DFT results

optB88-vdW//r2SCAN+rVV10 gives the reaction RuO4 → RuO3* + O* at a full inhibitor layer of butyltrihydroxysilane (bound by Si(nBu)(OH)3 → SiC4H11O3* + ½ H2; 5.1 per nm²) on bare Ru(0001) slab (1.57 nm² supercell) (remark: not checked against measurements; from a constrained structure, not a true saddle) a TS energy relative to separated reactants of -2.36 eV and a ΔE_TS = E_TS(with inhibitor) − E_TS(without inhibitor), best site on each surface of 2.20 eV.
rev-vdW-DF2//r2SCAN+rVV10 gives the reaction Mo(CO)6 → Mo(CO)5* + CO* at a full inhibitor layer of butanal (bound by butanal → C4H7O* + ½ H2; 5.6 per nm²) on bare TiN(100) slab (1.78 nm² supercell) (remark: not checked against measurements; from a constrained structure, not a true saddle) a TS energy relative to separated reactants of 1.85 eV, a barrier height measured from the adsorbed state of 2.30 eV and a ΔE_TS = E_TS(with inhibitor) − E_TS(without inhibitor), best site on each surface of 2.43 eV.
r2SCAN+rVV10 predicts that the reaction O-H* + MoO2Cl2 → O-MoO2Cl* + HCl at a full inhibitor layer of (dimethylamino)dimethyl(3,3,3-trifluoropropyl)silane (bound by SiMe2(C2H4CF3)(NMe2) + H* → SiC5H10F3* + C2H7N; 2.1 per nm²), less one molecule per cell, on amorphous SiO2 surface with an OH density of 4.1 nm⁻² (1.45 nm² supercell) (remark: not checked against measurements; one patch of a glass that a learned potential made; the slab has a lower form) has a TS energy relative to separated reactants of 0.03 eV, a barrier height measured from the adsorbed state of 0.81 eV, a reaction energy from the separated reactants to the adsorbed products of -0.16 eV and a reaction energy including product desorption, relative to the separated reactants of -0.10 eV.
optB88-vdW//r2SCAN+rVV10 gives the reaction Ru(EtCp)(NC4H4) → C11H12NRu* + H* (by C-H scission; Ru(EtCp)(NC4H4) = (ethylcyclopentadienyl)(pyrrolyl)ruthenium) at a full inhibitor layer of aniline (bound by aniline → C6H6N* + ½ H2; 5.4 per nm²), less one molecule per cell, on bare Cu(111) slab (1.48 nm² supercell) (remark: not checked against measurements; the top may be a constrained point on the way into the layer) a TS energy relative to separated reactants of 1.73 eV, a barrier height measured from the adsorbed state of 2.50 eV and a ΔE_TS = E_TS(with inhibitor) − E_TS(without inhibitor), best site on each surface of 1.28 eV.
r2SCAN+rVV10 gives the reaction Hf(NMe2)4 → Hf(NMe2)3* + NMe2* (Hf(NMe2)4 = tetrakis(dimethylamido)hafnium) at a full inhibitor layer of aniline (bound by aniline → C6H6N* + ½ H2; 2.7 per nm²) on bare W(110) (1.48 nm² cell) (remark: not checked against measurements; the inhibitors move aside, over an unknown barrier) a TS energy relative to separated reactants of 0.53 eV, a barrier height measured from the adsorbed state of 1.51 eV, a ΔE_TS = E_TS(with inhibitor) − E_TS(without inhibitor), best site on each surface of 4.12 eV and a reaction energy from the separated reactants to the adsorbed products of -0.54 eV.
rev-vdW-DF2//r2SCAN+rVV10 predicts that the reaction O-H* + Hf(NO3)4 → O-Hf(NO3)3* + HNO3 at a full inhibitor layer of butanethiol (bound by BuSH + OH* → C4H9S* + H2O; 3.3 per nm²), less one molecule per cell, on amorphous HfO2 surface with an OH density of 6.7 nm⁻² (1.19 nm² supercell) (remark: not checked against measurements; a higher saddle may lie on the way; an unconfirmed saddle; one patch of a glass that a learned potential made) has a TS energy relative to separated reactants of -1.02 eV, a barrier height measured from the adsorbed state of 0.41 eV and a ΔE_TS = E_TS(with inhibitor) − E_TS(without inhibitor), best site on each surface of 0.11 eV.
ωB97M-V//r2SCAN+rVV10 predicts that the reaction [C6H5O]* + Hf(NMe2)4 → NMe2* + [C6H5O]Hf(NMe2)3 (Hf(NMe2)4 = tetrakis(dimethylamido)hafnium) at a full inhibitor layer of phenol (bound by phenol → C6H5O* + H*; 1.7 per nm²) on a-Si3N4 with an areal density of 4.3 per nm² for NH2 and 4.3 per nm² for NH (1.16 nm² supercell) (remark: not checked against measurements; from a constrained structure, not a true saddle; its edge-sharing tetrahedra may be unusually reactive; one patch of a glass that a learned potential made; the slab has a lower form) has a TS energy relative to separated reactants of 0.58 eV and a barrier height measured from the adsorbed state of 1.82 eV.